DFT results

- orthorhombic ordered Ge<sub>1.5</sub>Si<sub>1.5</sub>C (Pmm2): N12-SX calculated band gap E<sub>g</sub> 0.5 eV
- Mg4Pd6SnPb (C2/m): vdW-DF-cx calculated band gap E<sub>g</sub> 0.0 eV